Sr2RuGaO6 in Fm-3m | SevenNet-0 (machine-learned potential) (remark: not the ground state; without LO-TO splitting) | highest-frequency Γ mode without LO–TO splitting: 760 cm^-1
CaO2Zn in P4/mmm | DFT-HSE06 (remark: without LO-TO splitting) | highest-frequency Γ mode without LO–TO splitting: 569 cm^-1